DFT results

CuLiSiS3 (Cc) by DD-r2SCANH with spin-orbit coupling -> DD-r²SCANH direct–fundamental gap difference Eg,dir − Eg 0.07 eV
Sn3AuSe2 (I4/mmm) by r2SCAN+rVV10 -> net spin moment 0.0 μB/atom
BiGd17O27 (P3) by HSE06 -> calculated smallest valence-to-conduction band separation at the same k-point 4.34 eV
Ga2IrNiTh (P4/nmm) by r2SCAN -> energy relative to the most stable decomposition products 13 meV atom⁻¹, N(EF) 0.67 per eV per atom
NaAgGa2O4 (P21), (201) surface by r2SCAN -> VBM depth below vacuum 5.3 eV
InY4N3 (P6_3/mmc) by r2SCAN -> ρ_calc 5.95 g cm⁻³, energy relative to the most stable decomposition products 31 meV atom⁻¹, cohesive energy (E_coh) 5.76 eV per atom, N(EF) 0.22 per eV per atom
Mo19N27 (P31m) by r2SCAN -> ΔEf -0.5 eV per atom
CsCdAs (P63/mmc) by HSE06 -> calculated smallest valence-to-conduction band separation at the same k-point 0.47 eV
MoB2O6 (P2_1) by r2SCAN+U+rVV10 -> volume 12 Å³/atom
YMg3AsO16S3 (P-4m2) by r2SCAN -> bulk modulus K 108 GPa
CoNiAs (Amm2) by r2SCAN -> modulus of rigidity 52 GPa, Young's modulus (Y) 141 GPa
InBe2LiTe4 (I-42m) by r2SCAN+rVV10 -> modulus of rigidity 22 GPa, Young's modulus (Y) 56 GPa
Mo2WTe6 (Cmcm), start: r²SCAN by G0W0 from r2SCAN -> lowest direct QP gap from one-shot GW starting from r2SCAN 1.26 eV, offset of the smallest direct gap above the band gap in G0W0 starting from r2SCAN 0.15 eV
Ti7PdSi16O48 (P2) by DD-r2SCANH with spin-orbit coupling -> calculated energy gap 5.0 eV
(001) Eu2Te4O11 surface (C2/c) by r2SCAN -> surface energy 0.3 J/m^2
Ni9Si (P-1) by r2SCAN -> modulus of rigidity 96 GPa, Young's modulus (Y) 251 GPa